[r²SCAN] InGaZnO₄ with an amorphous structure, O atom (bonded to 3 Ga and 1 Zn; 2.65 Å from the defect) at an O vacancy holding one H (charge +1; as H on metal; the missing O was bonded to 1 In, 2 Ga and 1 Zn; nearest metals Ga at 1.9 Å, Zn at 2.1 Å, In at 2.3 Å, Ga at 2.5 Å and Ga at 2.9 Å) (remark: such values missed their lab check; a learned potential made the glass): quadrupole coupling C_Q of ¹⁷O = -3.01 MHz, field-gradient asymmetry η = 0.77